Calculated properties

| Formula | Symmetry | Case | Theory | Result |
|---|---|---|---|---|
| Nb₃MnIr₄ | Pmma, no. 51 | 193Ir Mössbauer parameters | r2SCAN | mean isomer shift against Ir metal 1.04 mm/s |
| La2ScSn | P4/mmm | - | r2SCAN | wavelength (dip in reflectance) 420 nm; reflectance (dip in reflectance) 43 % |
| Y₂Fe₂Al₂C | C2/m, no. 12 | - | r2SCAN | field gradient Vzz (Y) -3.80 ×10²¹ V/m²; field gradient's asymmetry (Y) 0.84; field gradient Vzz (Fe) -4.55 ×10²¹ V/m²; field gradient's asymmetry (Fe) 0.32; field gradient Vzz (Al) -1.61 ×10²¹ V/m²; field gradient's asymmetry (Al) 0.92 |
| Ag2GeP2 | I-42d | - | r2SCAN | band centre from the Fermi level (filled shells, P 3p) -3.90 eV |
| K₃GdAs₂S₈ | C2/c, no. 15 | 155Gd Mössbauer parameters | r²SCAN+rVV10 | isomer shift against a source in SmPd3 (Gd) 0.59 mm/s; quadrupole coupling (Gd) -4.74 mm/s; field gradient Vzz (Gd) -10.8 ×10²¹ V/m²; field gradient's asymmetry (Gd) 0.37 |
| Gd₂SiBr₂ | P3̄m1, no. 164 | - | r²SCAN+rVV10 | mean electron mass 0.35 m_e |
| Cs₂CuCdCl₆ | I4/mmm, no. 139 | - | HSE06 | computed least direct gap 2.53 eV |
| NH₄Sn(C₂O₄)F | P2₁/c, no. 14 | - | r²SCAN+rVV10 | volume 10.6 Å³/atom |
| NaScIn₂Br₆ | R3, no. 146 | - | r²SCAN+rVV10 | quadrupole coupling size (Sc) 1.54 MHz; highest NQR line (Sc) 0.330 MHz |
| LiPr₄Ge₄ | Pnma, no. 62 | - | r2SCAN | nearest neighbours (Ge–Ge) 2.54 Å; nearest neighbours (Li–Ge) 2.81 Å; nearest neighbours (Pr–Ge) 3.00 Å |
| LaIrIn | P-62m | - | r2SCAN | reflectance (450 nm) 54 %; reflectance (550 nm) 54 %; reflectance (633 nm) 44 %; reflectance (650 nm) 45 % |
| Na₂TlIn₆ | R3̄m, no. 166 | - | r2SCAN | electrons per atom (filled shells, In 5p) 2.0; band centre from the Fermi level (filled shells, In 5p) -2.78 eV |
| Mn₂FePd₅ | I4/mmm, no. 139 | - | r2SCAN | field gradient Vzz (Mn) 1.45 ×10²¹ V/m²; field gradient's asymmetry (Mn) 0.03; quadrupole coupling size (Mn) 11.6 MHz; highest NQR line (Mn) 3.47 MHz; field gradient Vzz (Fe) -4.01 ×10²¹ V/m²; field gradient's asymmetry (Fe) 0.00 |
| Hf3AlO | Cmcm | - | r2SCAN | plasma frequency 3.70 eV; rms Fermi velocity 4.18 ×10⁵ m/s; resistivity times mean free path 16.2 ×10⁻¹⁶ Ω m²; lowest plasma frequency 2.32 eV; highest plasma frequency 4.91 eV; resistivity times mean free path along best axis 9.74 ×10⁻¹⁶ Ω m² |
| ScW₄Mo₅ | P4/mmm, no. 123 | - | r2SCAN | electrons per atom (filled shells, Sc 3d) 1.9; band centre from the Fermi level (filled shells, Sc 3d) -1.23 eV; electrons per atom (filled shells, W 5d) 4.8; band centre from the Fermi level (filled shells, W 5d) -2.87 eV; electrons per atom (filled shells, Mo 4d) 5.3; band centre from the Fermi level (filled shells, Mo 4d) -2.53 eV |
| Chevrel-phase BaMo₆S₈ | - | - | r2SCAN | interband ε2 (3 eV) 14; interband ε2 (5 eV) 10 |